First-principles data

When Co₂NiPd₈ (C2/m) is calculated with r²SCAN, the net spin moment is 0.72 μ_B/atom.